Computed values

Si4C3Sn (Cm); PBEsol; N(E) within ~0.4 eV of EF 0.138 states/eV per atom
orthorhombic Co₅Ta (Cmmm), (100) face, 5.3 Å film; PBEsol+DMFT; computed E_gap 0.00 eV
RuTlF6 (R-3m), (11-20) surface, 11.6 Å film; PBEsol; ionization potential (IP) 7.65 eV
orthorhombic Rh₃MnSc₂ (Cmmm), (100) face, 8.7 Å film; HSEsol; N(E) within ~0.2 eV of EF 0.336 states/eV per atom; spin polarization near EF -14.52 %; largest atomic spin magnetic moment 4.515 Bohr magnetons
tetragonal GaAgSr₂ (P4/mmm), (110) face, 13.5 Å film; r²SCAN; mean distance to the closest neighbouring atom 3.261 Å; film thickness (nucleus to nucleus) 11.11 Å; shortest nearest-neighbor distance 3.162 Å
orthorhombic PdZr₂Si₂ (Immm), (100) face, 5.7 Å film; PBEsol; E_surf 2.31 J/m²
rhombohedral ZnSc₃N (R3̄c); HSE06 (remark: doubtful: it includes the strain energy of another functional's geometry); formation energy per atom -1.09 eV/atom
triclinic Hg₆SSe₅ (P1), I_Se center (site 5 of 5), 1 in 10; r²SCAN; a-axis length 4.389 Å; b lattice parameter 7.615 Å; c-axis length 11.62 Å; ⟨dNN⟩ (dopant site, 4-fold coordination) 3.102 Å; per-atom volume change ΔV/V0 3.482 %
monoclinic TaRhO₄ (P2/c); BEEF-vdW (remark: doubtful: it includes the strain energy of another functional's geometry); formation energy per atom -1.93 eV/atom
monoclinic Al₁₂PtIrCo₂ (Pm); PET-OMat-S (machine-learned potential); formation energy per atom -0.09 eV/atom
monoclinic Sc₂NO (C2/c), (110) face, 9.5 Å film; LDA; N(E) within ~0.2 eV of EF 0.388 states/eV per atom
orthorhombic AgAuK₂O₄ (Amm2), neutral Va_Au center, 32-atom cell, from the pure elements; SevenNet-l3i5 (machine-learned potential); E_f 3.43 eV
RuRhGa2 (P4/mmm), Au substituting for Rh, 1 in 8; PBEsol; substitutional energy 1.08 eV
tetragonal NiK₂Br₅ (P4/mmm); LDA (remark: doubtful); largest atomic spin magnetic moment 0.000 Bohr magnetons
monoclinic Ga₄ZnMgSe₆Te₂ (C2); vdW-DF-cx; hole conductivity effective mass (directional harmonic mean) 0.317 m0
trigonal In₃NiRh₂ (P3̄m1); PBEsol; formation energy per atom -0.31 eV/atom
Mg2Hf2Pt3 (R-3m); r2SCAN+D3(BJ)-ATM; N(E) within ~0.4 eV of EF 0.411 states/eV per atom
hexagonal HfPo (P6₃/mmc), (101̄0) face, 9.6 Å film; HSEsol (remark: doubtful: the cells may differ in a second way, such as a distortion that only some of them made, so their differences needn't come from the stated change); WF 3.93 eV
tetragonal Ir₄Mn (I4/m), (001) face, 3.8 Å film; PBEsol (remark: not the ground state; doubtful); magnetization M 0.68 μB per atom
tetragonal ordered Ta₀.₇₅Nb₀.₂₅Co₂ (P4̄m2), neutral Va_Ta center (next to 12 Co and 4 Ta), 24-atom cell, from the pure elements; N12 (remark: doubtful: it includes the strain energy of another functional's geometry); E_f 3.86 eV
trigonal Ta₅HfN₆ (P3̄m1); PBEsol; N(E) within ~0.4 eV of EF 0.304 states/eV per atom
LaY2In6 (P6/mmm); PET-OMAD-S (machine-learned potential); formation energy per atom -0.47 eV/atom
Y2Pd3RhGe4 (C222), Co substituting for Pd (4-fold site), 1 in 9; HSE06; N(E) within ~0.4 eV of EF 0.370 states/eV per atom
rhombohedral Ti₂PSe₂ (R3̄m), 2D form, 1 layer; r2SCAN+D3(BJ); computed E_gap 0.00 eV